First-principles data

Mg2Sr3BaAsP3 (Cm) was studied in DFT-HSE06 (remark: doubtful: it includes the strain energy of another functional's geometry), where its energy of mixing ΔE_mix (reference states: BaSr3Mg2As4 and BaSr3Mg2P4, both in space group Cm) equals 0.786 meV atom⁻¹.